First-principles data

- ZnCN2 in I-42d, (110) surface, 9.3 Å film: HSE06 IP 6.9 eV
- FrNa2Bi, film, in (010) orientation,, about 8 Å thick (on the ordered crystal's own axes), with Li for the outermost Na: r²SCAN IP 3.3 eV
- Pt3Te8(0001) slab in R-3, 3.6 Å film: HSE06 IP 4.1 eV
- Li2PtBr6 in P-31m, 2D form, 3 layers: r2SCAN+rVV10 IP 7.3 eV
- barium azide (BaN6) in P21/m, (010)-oriented surface, 6.5 Å film: r²SCAN IP 5.3 eV
- Zr2N2S(11-20) slab in P-3m1, 5.4 Å film: HLE17 IP 5.2 eV
- HfSn2S3Se3 in R3, 2D form, 3 layers: rVV10 (remark: doubtful) IP 5.8 eV
- CsRb4Br5 in I4/mmm, (110) surface, 13.9 Å film: r²SCAN IP 6.0 eV
- CdHg4S2Se3 in Imm2, (100) surface, 6.4 Å film: HSE06 IP 5.9 eV
- Mg2Cd2HgTe5(100) slab in Imm2, 6.9 Å film: PBEsol IP 5.4 eV
- Hf3SnS8 in P2/m, 2D form, 2 layers: LDA IP 6.8 eV
- PbFCl-type NdSeF(100) slab, 4.0 Å film: HSE06 IP 6.5 eV